Calculations on CdCaPH [R-3m] with SOGGA11 yield an E<sub>form</sub> of -0.6 eV atom⁻¹. With PBEsol, we obtain for NbMo<sub>2</sub>Sb [P4<sub>2</sub>/mmc] an E<sub>form</sub> of -0.1 eV atom⁻¹. With HSE06, we obtain for FeTa<sub>5</sub> [P4/mmm] an E<sub>form</sub> of 0.0 eV atom⁻¹. Calculations on RhIrSrSe<sub>6</sub> [P312] with AM05 yield an E<sub>form</sub> of -0.5 eV atom⁻¹. Calculations on V<sub>2</sub>CSn MAX phase with r2SCAN yield an E<sub>form</sub> of -0.4 eV atom⁻¹. With LAK, we obtain for Ca<sub>2</sub>PI [R-3m] (remark: doubtful: it includes the strain energy of another functional's geometry) an E<sub>form</sub> of -1.6 eV atom⁻¹. With LDA, we obtain for MoTi<sub>2</sub>Si [P4<sub>2</sub>/mmc] (remark: doubtful: it includes the strain energy of another functional's geometry) an E<sub>form</sub> of -0.5 eV atom⁻¹. With PBEsol, we obtain for AlInAsSb [P222<sub>1</sub>] an E<sub>form</sub> of -0.2 eV atom⁻¹. With PBEsol, we obtain for Li2Ba2PAs [P-6m2] an E<sub>form</sub> of -1.0 eV atom⁻¹. Calculations on CaBaTe<sub>2</sub> [P4/mmm] with PBEsol+D3(BJ) yield an E<sub>form</sub> of -1.6 eV atom⁻¹. Calculations on RbN<sub>3</sub> [R-3m] with PET-OMAD-S (machine-learned potential) yield an E<sub>form</sub> of -0.2 eV atom⁻¹. Measurements on RbN3 (I4/mcm) find a formation enthalpy of -0.29 kJ/mol. Calculations on Mg<sub>3</sub>HgS<sub>2</sub>Te<sub>2</sub> [R3m] with PET-OMat-S (machine-learned potential) yield an E<sub>form</sub> of -0.9 eV atom⁻¹. With HSE06, we obtain for HgAg<sub>2</sub>LaSi [I4mm] an E<sub>form</sub> of -0.4 eV atom⁻¹. With vdW-DF-C09, we obtain for Nb<sub>5</sub>TaZr<sub>2</sub>O<sub>12</sub> [P1] (remark: doubtful: it includes the strain energy of another functional's geometry) an E<sub>form</sub> of -3.0 eV atom⁻¹. Calculations on CrMgSr<sub>2</sub>O<sub>6</sub> [I4/m] with LDA (remark: doubtful: it includes the strain energy of another functional's geometry) yield an E<sub>form</sub> of -2.9 eV atom⁻¹. Calculations on AlGaCa<sub>2</sub> [R3m] with HSE06+D3(BJ) yield an E<sub>form</sub> of -0.3 eV atom⁻¹. Calculations on K<sub>2</sub>RbP [Fm-3m] with r²SCAN+D3(BJ) yield an E<sub>form</sub> of -0.4 eV atom⁻¹. With AM05, we obtain for ZnMg<sub>2</sub>S<sub>3</sub> [P-3m1] an E<sub>form</sub> of -1.2 eV atom⁻¹. With r2SCAN, we obtain for ZnAg<sub>2</sub>I<sub>4</sub> [I-4] an E<sub>form</sub> of -0.6 eV atom⁻¹. With MS1, we obtain for Pt<sub>2</sub>Nb<sub>5</sub>Ta<sub>3</sub> [Amm2] an E<sub>form</sub> of -0.3 eV atom⁻¹. With rMS-RPBEl, we obtain for InCuMg [I4mm] an E<sub>form</sub> of 0.0 eV atom⁻¹. With MS2, we obtain for RhTa [P4/mmm] an E<sub>form</sub> of -0.5 eV atom⁻¹. Calculations on Rh<sub>5</sub>W [P-62m] with r2SCAN yield an E<sub>form</sub> of -0.2 eV atom⁻¹. Calculations on Zn2Cd2SeS2Te [Cm] with LDA (remark: doubtful: it includes the strain energy of another functional's geometry) yield an E<sub>form</sub> of -0.5 eV atom⁻¹.